Computed values

TiNbAl6 (space group C2/m), neutral Ti-on-Al antisite (next to 8 Al, 3 Nb and 1 Ti), 24-atom cell, from the pure elements by LDA → defect formation enthalpy ΔH_f 0.94 eV
MoRuGe2 (space group P21), (100) surface plane, thickness t = 4.9 Å by PBE → WF 4.15 eV